First-principles data

W4NiRhAl6 (P-3m1)
functional: PET-OMat-S (machine-learned potential)
remark: without LO-TO splitting
ω_max(Γ): 561 cm⁻¹

Co2CuAl4 (C2/m)
functional: PET-OMat-S (machine-learned potential)
remark: without LO-TO splitting
ω_max(Γ): 352 cm⁻¹

CaSc2O4 (Fd-3m)
functional: MACE-MPA-0+D3(BJ) (machine-learned potential)
remark: without LO-TO splitting
ω_max(Γ): 607 cm⁻¹

BeZnTe2 (P-4m2)
functional: PBEsol
remark: without LO-TO splitting
ω_max(Γ): 472 cm⁻¹

BaCaMn4As4 (Pm)
functional: PET-OMat-S (machine-learned potential)
remark: not the ground state; without LO-TO splitting
ω_max(Γ): 268 cm⁻¹

C10Br8 (P21/c)
functional: rVV10
remark: without LO-TO splitting
ω_max(Γ): 1484 cm⁻¹

Ta2WRu4Co (C2/m)
functional: PET-OMat-S (machine-learned potential)
remark: without LO-TO splitting
ω_max(Γ): 230 cm⁻¹

NaC9H7O7 (P-1), -1.5% uniaxial strain along [001]
functional: PBEsol
remark: without LO-TO splitting
ω_max(Γ): 3356 cm⁻¹

Rb3NiH6 (Fm-3m)
functional: PBEsol
remark: without LO-TO splitting
ω_max(Γ): 1640 cm⁻¹

FeCo3Pt3 (Cm)
functional: EAM (force field)
remark: without LO-TO splitting
ω_max(Γ): 264 cm⁻¹

Ba3La6CoRu2 (P-31m)
functional: PBEsol
remark: without LO-TO splitting
ω_max(Γ): 138 cm⁻¹

Eu3TiPt4 (P4/mmm)
functional: PET-OMat-S (machine-learned potential)
remark: without LO-TO splitting
ω_max(Γ): 198 cm⁻¹

C5H12N2S (P21/c), at 2 GPa
functional: r²SCAN+D3(BJ)
remark: without LO-TO splitting
ω_max(Γ): 3343 cm⁻¹

Sr3Mg4La (P4/mmm)
functional: PET-OMat-S (machine-learned potential)
remark: without LO-TO splitting
ω_max(Γ): 173 cm⁻¹

In2O2Te (I4/mmm)
functional: PBEsol
remark: without LO-TO splitting
ω_max(Γ): 537 cm⁻¹

Ca2ScRuO6 (C2/m)
functional: MACE-MPA-0 (machine-learned potential)
remark: without LO-TO splitting
ω_max(Γ): 725 cm⁻¹